{"formula": "Y5GaS4", "sg": "I4/m", "xc": "r2SCAN", "electrons per atom (filled shells, Y 4d)": 2.1, "electrons per atom (filled shells, Ga 4s)": 1.2, "band centre from the Fermi level (filled shells, Ga 4s) [eV]": -6.33, "electrons per atom (filled shells, Ga 4p)": 2.5, "band centre from the Fermi level (filled shells, Ga 4p) [eV]": -1.38, "electrons per atom (filled shells, S 3p)": 4.7}
{"formula": "PdRb2FrF5", "sg": "P4/mbm", "xc": "r2SCAN", "electrons per atom (filled shells, Rb 4p)": 6.0, "band centre from the valence band top (filled shells, Rb 4p) [eV]": -8.41, "electrons per atom (filled shells, Pd 4d)": 8.4, "band centre from the valence band top (filled shells, Pd 4d) [eV]": -1.09, "electrons per atom (filled shells, F 2p)": 5.7, "band centre from the valence band top (filled shells, F 2p) [eV]": -2.72}
{"formula": "SrBiBF10", "sg": "P21/c", "xc": "r2SCAN", "electrons per atom (filled shells, F 2p)": 5.6, "band centre from the valence band top (filled shells, F 2p) [eV]": -1.57}
{"formula": "SnPt2Y", "sg": "P63/mmc", "xc": "r2SCAN", "electrons per atom (filled shells, Y 4d)": 2.0, "band centre from the Fermi level (filled shells, Y 4d) [eV]": -2.84, "electrons per atom (filled shells, Pt 5d)": 9.0, "band centre from the Fermi level (filled shells, Pt 5d) [eV]": -3.37, "electrons per atom (filled shells, Sn 5s)": 1.4, "band centre from the Fermi level (filled shells, Sn 5s) [eV]": -8.19}